reaction N$_2$O* → NO* + N* on Ir(111) precovered with 1.9 hfac per nm², 1.61 nm² cell, hfac: hexafluoroacetylacetonate / optB88-vdW//rev-vdW-DF2 (remark: the same calculation in rev-vdW-DF2 missed its lab check on clean surfaces' barriers; the barrier may be far too high, as the top wasn't joined to the reactant; no saddle, as the path falls straight to the products) / energy of the proposed path's top above the adsorbed reactant 0.29 eV / energy of the proposed path's top above the separately adsorbed products 1.45 eV / energy of the proposed path's top relative to the gas-phase reactant -0.18 eV
(2×1)-reconstructed Ge(100) surface with each dimer atom capped by one H, surface Ge atom (bonded to 3 Ge, and to Al of the adsorbate; 0.1 Å above the adsorbate-free surface's top heavy atom) beside the adsorbed product of the step Ge-H* + AlMe2(OiPr) → Ge-AlMe(OiPr)* + CH4, adsorbate coverage of 0.78 per nm² / HSE06 ΔSCF on r2SCAN+rVV10 geometries (remark: its lab check passed, but had no case like this; a 3p hole stands in for the 3d one; the product may have lower forms) / core-level Ge 3d5/2 binding energy (from the vacuum level of the adsorbate-free surface, calibrated to one measured line) 33.52 eV / core-level Ge 3d5/2 binding-energy shift (relative to the substrate's own line) -0.18 eV